Calculated properties

compound; space group; theory; bulk modulus [GPa]
rhombohedral Cd3ZnS2Te2; R3m; Stillinger-Weber (force field); 54
hexagonal ZrPtAl; P63/mmc; SevenNet-0 (machine-learned potential); 152